[HSE] 3R-copper indium oxide: calculated bandgap energy = 1.69 eV
[HSE] PdNbSbO5 (Pm, monoclinic): calculated bandgap energy = 2.16 eV
[HSE] CdI2-type zirconium ditelluride: calculated bandgap energy = 0.00 eV
[GGA-PBE] Sc3ZrS4 (Pm-3m, cubic): calculated bandgap energy = 0.00 eV